Calculated properties

Within GGA-PBE, the (001) surface of PdSi (P213) (4.9 Å film) is found to have a work function Φ of 4.69 eV.

Within GGA-PBEsol, a slab model of the (11-20) surface of niobium nitride (~8 Å thick) is found to have a work function Φ of 4.00 eV.